First-principles data

## VCoB in Pmma, no. 51
DFT (r2SCAN) results
ωp: 2.35 eV
rms Fermi velocity ⟨v_F²⟩^(1/2): 2.18 ×10⁵ m/s
product of resistivity and mean free path: 21.8 ×10⁻¹⁶ Ω m²
minimum plasma frequency: 1.53 eV
largest principal value of ωp: 3.21 eV
ρ0λ along the best axis: 12.7 ×10⁻¹⁶ Ω m²

## MnCoSi2 in P4/mmm, no. 123
DFT (r2SCAN) results
K0: 253 GPa

## SrYAgSe3 in Pnma, no. 62
r²SCAN+rVV10 results
cell volume per atom: 25.3 A^3/atom

## Ti6O in Cmmm, no. 65
DFT (r2SCAN) results
Vzz at the O nucleus: 1.46 ×10²¹ V/m²
O quadrupolar asymmetry parameter ηQ: 0.20
O quadrupolar coupling constant CQ (absolute value): 0.905 MHz
highest nuclear quadrupole resonance frequency of oxygen: 0.269 MHz